Simulation summary

| crystal | symmetry | theory | surface energy γ [J/m^2] |
|---|---|---|---|
| α-copper metavanadate(10$\bar{1}$) slab | - | r2SCAN+U+rVV10 | 1.1 |
| ZrSc$_{5}$C$_{4}$(100) slab | C2/m | r2SCAN meta-GGA | 1.1 |
| VSiO$_{3}$(0001) slab | R$\bar{3}$ | r2SCAN+U | 1.4 |
| CrH$_{3}$F$_{6}$(10$\bar{1}$1) slab | R$\bar{3}$ | r2SCAN+U+rVV10 | 0.4 |